With HSEsol, we obtain for a sheet of WOF3 in Cmcm (1 layer) a work function of 5.5 eV.

Calculations on a (110)-cut slab of TiTaWAl (~12 Å thick) with WC yield a work function of 4.6 eV.

With r2SCAN meta-GGA, we obtain for the (001) facet of orthorhombic Cs₂AgCl in Cmcm (19.5-Å-thick slab) a work function of 1.7 eV.

With HSE12s, we obtain for a neutral Hf vacancy (next to 4 S and 2 Se) in a sheet of Hf5S8Se2 (30-atom cell) (remark: doubtful: the cell, or its vacuum, may be too small for this result) a work function of 7.1 eV.

With r2SCAN+SOC, we obtain for the (010) facet of orthorhombic Rh₆Zn₅B in Immm (8.9-Å-thick slab) a work function of 4.3 eV.

Calculations on the (101̄0) facet of rhombohedral ordered Ta₁.₅Nb₁.₅Pt in R32 (10.5-Å-thick slab) with r2SCAN+SOC yield a work function of 4.1 eV.

With HSE12, we obtain for the (112̄0) facet of rhombohedral ordered Hf₀.₅Ti₁.₅CN in R3m (4.6-Å-thick slab) a work function of 3.4 eV.

With DFT (PBEsol), we obtain for the (110) surface of V3PtN in C2/m (10.6 Å film) a work function of 3.9 eV.

Calculations on the (110) facet of monoclinic Ta₅Cu in C2/m (9.6-Å-thick slab) with r2SCAN meta-GGA yield a work function of 3.8 eV.

With DFT (PBEsol), we obtain for the (111) facet of cubic Co₃Ni in Pm3̄m (10.0-Å-thick slab) a work function of 5.2 eV.

With HSE06 hybrid DFT, we obtain for the (100) facet of tetragonal Nb₂Cu in P4/nmm (8.1-Å-thick slab) a work function of 3.5 eV.

With DFT (PBEsol), we obtain for the (001) facet of orthorhombic FeCo₂Al₈ in Immm (10.6-Å-thick slab) (remark: not the ground state) a work function of 4.6 eV.

With r2SCAN+rVV10, we obtain for the (010) facet of monoclinic TiV₄Cr in C2/m (8.3-Å-thick slab) a work function of 4.7 eV.

Calculations on the (100) facet of tetragonal Ni₂CuAl in I4/mmm (7.4-Å-thick slab) with r2SCAN+rVV10 yield a work function of 4.8 eV.

With DFT-LDA, we obtain for the (110) facet of tetragonal NiAl₅ in P4/mmm (5.9-Å-thick slab) a work function of 4.4 eV.

Calculations on the (110) facet of tetragonal Mo₄Rh₅Zn in P4/mmm (3.9-Å-thick slab) with WC yield a work function of 4.3 eV.

Calculations on the (110) facet of tetragonal Co₂ZnSi in P4/mmm (15.2-Å-thick slab) with r2SCAN+rVV10 yield a work function of 5.0 eV.

Calculations on the (100) surface of Ba2Mg6In in C2/m (5.3 Å film) with r2SCAN meta-GGA yield a work function of 2.8 eV.

Calculations on the (101) facet of tetragonal Nb₂Co₂In in P4/mbm (4.2-Å-thick slab) with HSE06 hybrid DFT yield a work function of 3.6 eV.

With DFT (PBEsol), we obtain for a (110)-cut slab of FeCo₅Al₄ (≈8 Å thick, Al → Zn substitution at the outermost Al sites) a work function of 4.8 eV.

Calculations on the (010) facet of monoclinic Zr₄Zn₂S in C2/m (9.4-Å-thick slab) with r2SCAN meta-GGA yield a work function of 3.4 eV.

With HSE06 hybrid DFT, we obtain for the (010) surface of Sc2CoSiGe in C2/m (5.9 Å film) a work function of 4.0 eV.

With DFT (PBEsol), we obtain for the (100) surface of GaAlBAs3 in Imm2 (7.5 Å film) (remark: doubtful) a work function of 4.7 eV.

Calculations on the (112̄0) facet of trigonal Fe₃Co₂Ni in P3m1 (7.3-Å-thick slab) with DFT-LDA (remark: not the ground state) yield a work function of 4.1 eV.